{"compound": "N occupying the oxygen site in amorphous 1:1:2 In-Ga-Zn oxide", "system": "at an O site originally bonded to In at 2.04 Å, Zn at 2.07 Å, Zn at 2.10 Å, In at 2.17 Å, Fermi level at the conduction band minimum, against ½N2 and ½O2", "method": "HSE06 hybrid DFT", "remark": "a learned potential made the glass; not checked against measurements, and a related check on crystals missed; one site in one model", "energy of formation for charge state +1 [eV]": 5.20, "energy of formation for charge state -1 [eV]": 3.59}